Calculated properties

Q: What does DFT-r2SCAN give for Hf7Bi (space group No. 139)?
A: The interband ε2 (3 eV) is 15 and the interband ε2 (5 eV) is 9.9.

Q: What does DFT-HSE06 give for CeH2I3 (space group No. 2)?
A: The computed least direct gap is 2.78 eV.

Task: estimate the r2SCAN+rVV10 result for C10H9NO4 (space group No. 2).
Answer: formation energy -0.23 eV per atom

Q: What does DFT-r2SCAN give for Ag2Au2Ga (space group No. 63)?
A: The unscreened plasma energy of free electrons is 6.96 eV, the least unscreened plasma energy over polarisations is 6.49 eV, the plasmonic quality −ε1/ε2 at 633 nm is 1.6, the sunlight absorbed by an opaque piece is 21 %, the daylight through a 10 nm film is 33 % and the width of hyperbolic range is 0.00 eV.

Task: estimate the DFT-r2SCAN result for ThMn12-type titanium beryllide.
Answer: field gradient Vzz (Ti) -0.08 ×10²¹ V/m², field gradient's asymmetry (Ti) 0.00, quadrupole coupling size (Ti) 0.482 MHz and highest NQR line (Ti) 0.103 MHz

Task: estimate the DFT-r2SCAN result for TaCoRuGa (space group F-43m).
Answer: electrons per atom (filled shells, Ta 5d) 3.9, band centre from the Fermi level (filled shells, Ta 5d) -3.36 eV, electrons per atom (filled shells, Co 3d) 7.8, band centre from the Fermi level (filled shells, Co 3d) -2.52 eV, electrons per atom (filled shells, Ru 4d) 7.4 and band centre from the Fermi level (filled shells, Ru 4d) -3.02 eV

Task: estimate the DFT-r2SCAN result for Na2GeS3 (space group No. 14).
Answer: field gradient Vzz (Ge) 7.64 ×10²¹ V/m², field gradient's asymmetry (Ge) 0.97, quadrupole coupling size (Ge) 36.2 MHz and highest NQR line (Ge) 5.55 MHz

Task: estimate the r2SCAN+rVV10 result for BiCdInBr6 (space group No. 163).
Answer: nearest neighbours (Cd–Br) 2.78 Å, nearest neighbours (Bi–Br) 2.87 Å and nearest neighbours (In–Br) 3.22 Å

Task: estimate the DFT-r2SCAN result for Mn3Ga (space group No. 99).
Answer: volume 14.2 Å³ per atom

Task: estimate the DFT-r2SCAN result for Zr2Ta3Ir (space group P63/mmc).
Answer: interband ε2 (3 eV) 14 and interband ε2 (5 eV) 11

Q: What does r2SCAN+rVV10 give for K2CdZnAs2 (space group No. 72)?
A: The distance to the next valence band is 0.00 eV.

Q: What does r2SCAN+rVV10 give for InBrCl4 (space group No. 15)?
A: The energy above hull is 52 meV/atom, the cohesive energy is 2.53 eV/atom and the density is 2.90 g/cm³.

Task: estimate the DFT-r2SCAN result for HfPdIn (space group No. 189).
Answer: shear modulus 58.1 GPa, Young's modulus 153 GPa, Poisson ratio 0.32, density 11.6 g/cm³, hydrostatic bulk modulus 139 GPa and universal anisotropy index 1.1

Q: What does DFT-r2SCAN give for Ba6Bi2Al12O27 (space group No. 146)?
A: The hole mass (along c) is 4.2 m_e.

Q: What does DFT-r2SCAN give for Eu3Ta2N6 (space group No. 139)?
A: The states at the Fermi level is 0.71 per eV per atom.

Task: estimate the DFT-r2SCAN result for BaCuAuGe2 (space group I-4m2).
Answer: quadrupole coupling size (Cu) 0.572 MHz, highest NQR line (Cu) 0.286 MHz, field gradient Vzz (Ge) 7.30 ×10²¹ V/m², field gradient's asymmetry (Ge) 0.59, quadrupole coupling size (Ge) 34.6 MHz and highest NQR line (Ge) 5.60 MHz

Q: What does DFT-r2SCAN give for Ba2AuGa5 (space group No. 63)?
A: The nearest neighbours (Ga–Ga) is 2.50 Å, the nearest neighbours (Au–Ga) is 2.62 Å and the nearest neighbours (Ba–Ga) is 3.46 Å.

Task: estimate the r2SCAN shifted to the HSE06 gap result for OsO(PO4) (space group C2/c).
Answer: refractive index at 589 nm (perpendicular to the bc plane) 2.45, refractive index at 589 nm (along b) 2.47 and refractive index at 589 nm (along c) 5.54

Task: estimate the DFT-r2SCAN result for Nb6MoFe (space group I4/mmm).
Answer: electrons per atom (filled shells, Nb 4d) 4.2, band centre from the Fermi level (filled shells, Nb 4d) -1.93 eV, electrons per atom (filled shells, Mo 4d) 5.3, band centre from the Fermi level (filled shells, Mo 4d) -2.08 eV, electrons per atom (filled shells, Fe 3d) 6.7 and band centre from the Fermi level (filled shells, Fe 3d) -2.12 eV

Task: estimate the r2SCAN+rVV10 shifted to the HSE06 gap result for InSb2S4I (space group No. 12).
Answer: refractive index at 589 nm (at 22° from c) 3.56, refractive index at 589 nm (along b) 3.86 and refractive index at 589 nm (at 47° from a) 3.95

Q: What does DFT-r2SCAN give for Sr5Al5Ge (space group No. 187)?
A: The absorption of a small sphere in water (400 to 700 nm) is 17 μm²/μm³ and the absorption of a small sphere in water (700 to 1350 nm) is 4.6 μm²/μm³.

Q: What does DFT-r2SCAN give for Au4ZnGa2 (space group No. 166)?
A: The wavelength (dip in reflectance) is 480 nm and the reflectance (dip in reflectance) is 67 %.

Task: estimate the DFT-r2SCAN result for La3Si2O (space group No. 15).
Answer: absorption of a small sphere in water (400 to 700 nm) 15 μm²/μm³ and absorption of a small sphere in water (700 to 1350 nm) 5.7 μm²/μm³

Q: What does DFT-r2SCAN give for orthorhombic DyPdAl?
A: The quadrupole coupling size (Al) is 4.23 MHz and the highest NQR line (Al) is 1.19 MHz.